Calculated properties

Oxygen at the nitrogen position (next to 1 Ge and 3 Si) in GeSi₂N₄ (space group Imma, orthorhombic) (1 in 16) was studied in DFT (r2SCAN), where its substitution energy equals -0.43 eV.

Within SevenNet-0 (machine-learned potential), zinc at the platinum position in Pt₂Si₃ (space group P6₃/mmc, hexagonal) (1 in 12) is found to have a substitution energy of 1.68 eV.

Tin at the gallium position in GaBP₂ (space group P-4m2, tetragonal) (1 in 8) was studied in DFT (PBE), where its substitution energy equals 2.13 eV.

Within DFT (r2SCAN), Ta substituting for Ti in half-Heusler TiPtSn (space group F-43m) (1 in 8) (remark: doubtful: it includes the strain energy of another functional's geometry) is found to have a substitution energy of 1.74 eV.

Arsenic at the germanium position in CGeSi₆ (space group P3m1, trigonal) (1 in 4) was studied in DFT (PBEsol) (remark: doubtful: it includes the strain energy of another functional's geometry), where its substitution energy equals 0.09 eV.

Bismuth at the tellurium position in W₂Se₃Te (space group P3m1, trigonal) (1 in 4) was studied in PBE+D3(BJ), where its substitution energy equals 1.46 eV.

Within PBE+D3(BJ), gallium at the aluminum position in Al₂AsP (space group P-4m2, tetragonal) (1 in 16) (remark: doubtful: it includes the strain energy of another functional's geometry) is found to have a substitution energy of 0.32 eV.

Within DFT (PBEsol), aluminum at the silicon position (site 1 of 3) in 6H-silicon carbide (space group P6₃mc, hexagonal) (1 in 24) (remark: doubtful) is found to have a substitution energy of 1.80 eV.

Gallium at the zinc position in HgZnSTe (space group Pmm2, orthorhombic) (1 in 8) was studied in DFT (LDA) (remark: doubtful: it includes the strain energy of another functional's geometry), where its substitution energy equals 0.82 eV.

Within DFT (PBE), a substitutional calcium dopant in Sr (strontium) (space group Fm-3m, cubic) (1 in 27) (remark: doubtful) is found to have a substitution energy of 0.05 eV.

Phosphorus at the tellurium position in ZrGeTe (space group P4/nmm, tetragonal) (1 in 8) was studied in DFT (LDA), where its substitution energy equals 0.17 eV.

Chromium at the tungsten position in WMoSe₂Te₂ (space group P3m1, trigonal) (1 in 4) was studied in SevenNet-l3i5 (machine-learned potential) (remark: doubtful: it includes the strain energy of another functional's geometry), where its substitution energy equals 0.39 eV.